IrO2 (P42/mnm), neutral O vacancy, removed O referred to the pure element
functional: PBEsol on rescaled r2SCAN geometries
remark: not checked against measurements
energy of formation: 3.50 eV

Ti2AlN (P63/mmc), neutral Ti vacancy, removed Ti referred to the pure element
functional: r2SCAN+rVV10 on rescaled r2SCAN geometries
remark: not checked against measurements
energy of formation: 3.79 eV

cubic TiC (Fm$\bar{3}$m), neutral titanium monovacancy, defect reconstructed by off-site displacement of host C, elemental reference state for the missing Ti
functional: r2SCAN+rVV10 on rescaled r2SCAN geometries
remark: not checked against measurements
energy of formation: 6.71 eV

hexagonal MoP (P$\bar{6}$m2), neutral phosphorus monovacancy, P chemical potential set to that of the pure element
functional: RPBE on rescaled r2SCAN geometries
remark: not checked against measurements
energy of formation: 2.77 eV

orthorhombic Mo$_{2}$C (Pbcn), neutral carbon monovacancy, C chemical potential set to that of the pure element
functional: RPBE on rescaled r2SCAN geometries
remark: not checked against measurements
energy of formation: 0.96 eV

Pd2Si (P-62m), neutral Pd vacancy, the lowest of the inequivalent Pd sites, removed Pd referred to the pure element
functional: r2SCAN+rVV10 on rescaled r2SCAN geometries
remark: not checked against measurements
energy of formation: 1.70 eV

tetragonal Ti$_{2}$CN (I4$_{1}$/amd), neutral carbon monovacancy, reconstructed geometry, one N leaves its site to form an antisite N_C, μ_C = μ(pure C)
functional: r2SCAN+rVV10 on rescaled r2SCAN geometries
remark: not checked against measurements
energy of formation: 1.33 eV

hexagonal VSi$_{2}$ (P6$_{2}$22), neutral silicon monovacancy, Si chemical potential set to that of the pure element
functional: PBEsol on rescaled r2SCAN geometries
remark: not checked against measurements
energy of formation: 2.53 eV

tetragonal Ti$_{2}$N (P4$_{2}$/mnm), neutral titanium monovacancy, Ti chemical potential set to that of the pure element
functional: r²SCAN
remark: not checked against measurements
energy of formation: 3.83 eV

tetragonal TiAl (P4/mmm), neutral aluminum monovacancy, Al chemical potential set to that of the pure element
functional: r2SCAN+rVV10 on rescaled r2SCAN geometries
remark: not checked against measurements; run without spin, though r2SCAN would give the crystal moments
energy of formation: 3.13 eV

hexagonal Ta$_{2}$AlC (P6$_{3}$/mmc), neutral aluminum monovacancy, Al chemical potential set to that of the pure element
functional: r²SCAN
remark: not checked against measurements
energy of formation: 2.89 eV

VC (Fm-3m), neutral V vacancy, reconstructed, with host C displaced off the lattice sites, removed V referred to the pure element
functional: r²SCAN
remark: not checked against measurements; run without spin, though r2SCAN would give the crystal moments
energy of formation: 4.51 eV